bare a-InGaZnO4 surface, surface In atom (bonded to 4 O, and to N of the adsorbate; 1.0 Å below the adsorbate-free surface's top heavy atom) beside intact adsorbed In(NMe2)3, coverage 0.86 per nm² | PBEsol ΔSCF on r2SCAN+rVV10 geometries (remark: its lab check passed, but had no case like this; one small patch, and a learned potential made the glass) | core-level In 3d5/2 binding-energy shift (relative to the substrate's own line) -0.12 eV
Si(110) surface with all other sites capped by H, band of the bend of SiH bonded to three Si (mixed with the bend of SiH bonded to Ge and two Si; 4 modes per cell) at the reacting site after the step Cl* + H* → HCl(g) (at two bonded surface atoms (Si-Cl and Ge-H)), 1.3 nm² cell | r2SCAN+rVV10 (remark: the product may have lower forms) | harmonic wavenumber (intensity-weighted mean) 625 cm-1 | harmonic wavenumber with D in place of H 467 cm-1
hydroxylated m-HfO2(-111) with 2.3 terminal and 2.3 bridging OH groups per nm², reaction O-H* + GaEt3 → O-GaEt2* + C2H6 (first ligand exchange), 1.31 nm² cell | transition-state theory on rev-vdW-DF2//r2SCAN+rVV10 (remark: r2SCAN+rVV10 missed its lab check on barriers; a higher saddle may lie on the way; other bonds change too) | log10 of the rate constant of crossing the barrier in s⁻¹ (from the adsorbed state, 100 °C) 4.7 | log10 of the rate constant of crossing the barrier in s⁻¹ (from the adsorbed state, 200 °C) 6.4 | log10 of the rate constant of crossing the barrier in s⁻¹ (from the adsorbed state, 300 °C) 7.5 | log10 of the rate constant of crossing the barrier in s⁻¹ (from the adsorbed state, 400 °C) 8.2
hydroxylated α-cristobalite SiO2(101) (single silanols, 4.9 OH/nm²), band of the antisymmetric Mo-Cl stretch of Cl bonded to Mo (the higher in wavenumber of 2 such; one mode per cell) at the reacting site before the step O-MoCl4* + H2O + H2O → O-MoCl3(OH)* + HCl + H2O (earlier: MoCl5 binds at O-H and loses Cl as HCl), 1.6 nm² cell | PBEsol (remark: such values missed their lab check in r2SCAN+rVV10) | harmonic wavenumber 435 cm-1